Simulation summary

formula & case & method & remark & C_Q (e²qQ/h) of ¹⁷O [MHz] \\
\hline
a-InGaZnO4 (cooling rate 270 K/ps) & O atom (bonded to 1 In and 2 Ga at 1.83 to 2.17 Å), no defects, quench #6 & HSE06 on r2SCAN geometries & such values missed their lab check; a learned potential made the glass & 4.61 \\